| formula | case | theory | remark | result |
|---|---|---|---|---|
| M-phase (P21/c) HfO<sub>2</sub> (-111) film with 6 layers of metal ions and vacuum on both sides | 2×1 cell, bare, doped with 2 Y for Hf and 1 O vacancy per 87 Å² cell, dopants in the outermost cation layer | r2SCAN+rVV10 | not checked against measurements | mean CN_eff(Y) 5.45; mean Y–ligand bond length 2.253 Å; average Bader charge on the yttrium atoms 2.25 e; smallest yttrium–yttrium spacing 3.90 Å; closest Y-to-O-vacancy distance 2.17 Å; mean Δ(bond vector) far from dopants 0.01 Å |
| slab model of the orthorhombic Pca21 ZrO<sub>2</sub> (010) surface (free-standing, 6 cation layers) | polar axis c, 2×1 cell, bare, doped with 2 Y for Zr and 1 O vacancy per 54 Å² cell, dopants in the outermost cation layer | r2SCAN+rVV10 | not checked against measurements | mean CN_eff(Y) 5.0; mean Y–ligand bond length 2.195 Å; average Bader charge on the yttrium atoms 2.18 e; smallest yttrium–yttrium spacing 3.56 Å; closest Y-to-O-vacancy distance 2.13 Å; mean Δ(bond vector) far from dopants 0.02 Å |
| free-standing wz-AlN(0001) (bulk space group P6_3mc, thickness of 7 cation layers) | 2×2 cell, with 3 × (OH⁻ added on the positive face and H⁺ added on the negative face), doped with 1 Y for Al per 33 Å² cell, dopants in the outermost cation layer at the polarization's negative face | r2SCAN+rVV10 | not checked against measurements; includes a lasting rearrangement of the host | mean CN_eff(Y) 2.9; mean Y–ligand bond length 2.107 Å; average Bader charge on the yttrium atoms 1.88 e; mean Δ(bond vector) far from dopants 0.00 Å |
| M-phase (P21/c) Hf<sub>0.5</sub>Zr<sub>0.5</sub>O<sub>2</sub> (111) film with 6 layers of metal ions and vacuum on both sides | Hf and Zr in alternate planes, bare, doped with 2 Y for Hf and 1 O vacancy per 49 Å² cell, dopants in the second cation layer | r2SCAN+rVV10 | not checked against measurements | mean CN_eff(Y) 6.6; mean Y–ligand bond length 2.298 Å; average Bader charge on the yttrium atoms 2.25 e; smallest yttrium–yttrium spacing 3.54 Å; closest Y-to-O-vacancy distance 3.55 Å; mean Δ(bond vector) far from dopants 0.04 Å |